{"compound": "ZnSnGePAs", "space_group": "P1", "system": "+2% biaxial strain in the (001) plane", "method": "GGA-PBEsol", "energy relative to the unstrained cell [meV/atom]": 6.554, "mean in-plane stress, positive in tension [GPa]": 2.360}
{"compound": "Sc₅MnPd₄", "space_group": "P4/mmm", "system": "spins alternating (100) planes", "method": "MS0", "remark": "doubtful: it includes the strain energy of another functional's geometry", "energy relative to the ferromagnetic start [meV per Mn atom]": 65.58}
{"compound": "Ti₂Cu₃", "space_group": "I4/mmm", "system": "+0.5% biaxial strain in the (001) plane", "method": "HISS", "theoretical band gap [eV]": 0.0}
{"compound": "MgSn₃", "space_group": "Pm3̄m", "method": "r2SCAN meta-GGA", "remark": "doubtful", "mean Fermi velocity [10⁵ m/s]": 8.476}